crystal	system	theory	remark	eigenvalue of the ¹³⁹La hyperfine interaction tensor with the smallest absolute value [MHz]	intermediate-magnitude principal value of the ¹³⁹La hyperfine tensor [MHz]	largest-magnitude principal value of the ¹³⁹La hyperfine tensor [MHz]
hexagonal lanthanum oxide	Hf_La-H_i complex, charge -1, spin 1/2, about Cs symmetry, nucleus: La with 7 O at 2.39 to 2.93 Å, with the most spin, mean of 2 alike	HSE06	hardly checked against measurements for such a metal; a lower, rearranged state exists; the cell is far too small for this state; the orbital term is left out, and may be large; the isotropic part lacks core polarization	9.72	10.3	35.6